{"compound": "4H-SiC", "space_group": "P63mc", "system": "F on C's site next to a vacancy of Si, 4H polytype, charge -2, spin 1/2, on the hexagonal site of Si and the quasi-cubic site of C, about C1 symmetry, nucleus: C with 4 Si at 1.88 to 1.92 Å, 2.91 Å from the atom with the most spin", "method": "hybrid DFT (HSE06)", "¹³C Fermi contact term a [MHz]": 19.4, "¹³C anisotropic hyperfine parameter b (A∥ = a + 2b) [MHz]": 3.74, "∫(ρ↑ − ρ↓) dV over the atom's Voronoi cell [electrons]": 0.035, "integrated s spin density inside the atomic PAW sphere [electrons]": 0.003, "atomic p spin population ρp (PAW sphere) [electrons]": 0.019}